Calculated properties

Crystal; Space group; Case; Functional; Remark; Result
copper (Cu); Fm-3m; intrinsic stacking fault (ISF) on (111), ε∥ = −2% (biaxial, in-plane, tension positive); r²SCAN; rough; expansion normal to the fault plane 0.01 angstrom
boron monophosphide (BP); F-43m; intrinsic stacking fault (ISF) on (111); r²SCAN; -; "expansion normal to the fault plane 0.052 angstrom; fault-induced potential step ΔV (electron potential energy), crossing towards the cation face -0.096 eV"
germanium (Ge); Fd-3m; intrinsic stacking fault (ISF) on (111); r²SCAN; -; expansion normal to the fault plane 0.029 angstrom
beryllium (Be); P6_3/mmc; coherent twin boundary with (10-12) as the twin plane; r²SCAN; rough; expansion normal to the fault plane 0.03 angstrom
indium(III) antimonide (InSb); F-43m; intrinsic stacking fault (ISF) on (111), 3% tensile strain normal to the plane, including the work done against the constant normal stress; r²SCAN; -; "expansion normal to the fault plane 0.01 angstrom; fault-induced potential step ΔV (electron potential energy), crossing towards the cation face -0.004 eV"
intrinsic stacking fault on (111) in a random diamond-cubic Si0.667Ge0.333 alloy; -; neglecting segregation; r²SCAN; -; fault-normal expansion 0.039 angstrom
zinc(II) oxide (ZnO); P6_3mc; (10-10) IDB*, 2×10²⁰ h⁺/cm³ in the valence band; r²SCAN; -; expansion normal to the fault plane 0.063 angstrom
(111) generalized stacking fault at the midpoint of the 1/6[11-2] shear in an fcc Al0.917Zn0.083 random solid solution; -; neglecting segregation; r²SCAN; rough; fault-normal expansion 0.12 angstrom
BN; F-43m; coherent twin boundary on (111), a rotation twin, under 3% compressive strain along the plane's normal, counting the work against that constant stress; r²SCAN; -; "expansion normal to the fault plane 0.021 angstrom; fault-induced potential step ΔV (electron potential energy), crossing towards the cation face 0.042 eV"
zinc(II) sulfide (ZnS); F-43m; coherent twin boundary with (111) as the twin plane, rotational twin; r²SCAN; -; "expansion normal to the fault plane 0.009 angstrom; fault-induced potential step ΔV (electron potential energy), crossing towards the cation face 0.011 eV"
intrinsic stacking fault (ISF) on (111) in random fcc Al0.917Si0.083; -; neglecting segregation; r²SCAN; rough; fault-normal expansion 0.10 angstrom
(111) generalized stacking fault at the midpoint of the 1/6[11-2] shear in an fcc Au0.917Sn0.083 random solid solution; -; neglecting segregation; r²SCAN; rough; fault-normal expansion 0.09 angstrom
CdTe; F-43m; coherent twin boundary on (111), a rotation twin, with 2×10²⁰ free holes per cm³; r²SCAN; -; expansion normal to the fault plane 0.013 angstrom
gallium(III) nitride (GaN); P6_3mc; extrinsic stacking fault (ESF) on (0001); r²SCAN; -; "expansion normal to the fault plane 0.013 angstrom; fault-induced potential step ΔV (electron potential energy), crossing towards the cation face -0.287 eV"
zirconium (Zr); P6_3/mmc; T2 (I3) stacking fault on (0001); r²SCAN; rough; expansion normal to the fault plane 0.06 angstrom
aluminium nitride (AlN); P6_3mc; I2 stacking fault on (0001), using a short periodic cell; r²SCAN; -; expansion normal to the fault plane 0.068 angstrom
platinum (Pt); Fm-3m; intrinsic stacking fault (ISF) on (111), ε∥ = −2% (biaxial, in-plane, tension positive); r²SCAN; rough; expansion normal to the fault plane 0.08 angstrom
aluminium arsenide (AlAs); F-43m; anti-phase boundary on the (110) plane, offset in-plane from the ideal structure, fixed normal stress giving 3% compressive strain along the normal, incl. work against it; r²SCAN; -; expansion normal to the fault plane 0.085 angstrom
(111) generalized stacking fault at the midpoint of the 1/6[11-2] shear in an fcc Cu0.917In0.083 random solid solution; -; neglecting segregation; r²SCAN; rough; fault-normal expansion 0.05 angstrom
SiC; F-43m; twin lamella three spacings thick on (111), both faces together; r²SCAN; -; "expansion normal to the fault plane 0.015 angstrom; fault-induced potential step ΔV (electron potential energy), crossing towards the cation face 0.253 eV"
titanium monoaluminide (TiAl); P4/mmm; coherent twin boundary with (111) as the twin plane, ε∥ = −2% (biaxial, in-plane, tension positive); r²SCAN; rough; expansion normal to the fault plane -0.01 angstrom
gallium(III) arsenide (GaAs); F-43m; anti-phase boundary on the (110) plane, offset in-plane from the ideal structure, free-hole density nh = 2×10²⁰/cm³; r²SCAN; -; expansion normal to the fault plane 0.033 angstrom
intrinsic fault in the stacking of the (111) planes of a random zincblende Ga0.25In0.75As alloy; -; neglecting segregation; r²SCAN; -; fault-normal expansion 0.023 angstrom
Ir3Ta; Pm-3m; antiphase boundary on (001), with a shift of 1/2[110]; r²SCAN; rough; expansion normal to the fault plane 0.01 angstrom
BAs; F-43m; coherent twin boundary on (111), a rotation twin, with 2×10²⁰ free electrons per cm³; r²SCAN; -; expansion normal to the fault plane 0.019 angstrom
(111) generalized stacking fault at the midpoint of the 1/6[11-2] shear in an fcc Al0.833Zn0.167 random solid solution; -; neglecting segregation; r²SCAN; rough; fault-normal expansion 0.08 angstrom
intrinsic fault in the stacking of the (111) planes of a random zincblende ZnSe0.75S0.25 alloy; -; neglecting segregation; r²SCAN; -; fault-normal expansion 0.021 angstrom
cadmium(II) sulfide (CdS); P6_3mc; (10-10) IDB*; r²SCAN; -; expansion normal to the fault plane 0.099 angstrom
beryllium selenide (BeSe); F-43m; intrinsic stacking fault (ISF) on (111); r²SCAN; -; "expansion normal to the fault plane 0.035 angstrom; fault-induced potential step ΔV (electron potential energy), crossing towards the cation face -0.011 eV"
the I2 stacking fault on (0001) in a random wurtzite Al0.917Y0.083N alloy; -; without segregation; r²SCAN; -; fault-normal expansion 0.085 angstrom
intrinsic stacking fault (ISF) on (111) in random fcc Al0.917Li0.083; -; neglecting segregation; r²SCAN; rough; fault-normal expansion 0.04 angstrom
the midpoint of the slip by 1/2[1-11] on (110) in a random bcc Mo0.5Ti0.5 alloy; -; without segregation; r²SCAN; "this method probably overstates the magnetism; rough"; fault-normal expansion 0.16 angstrom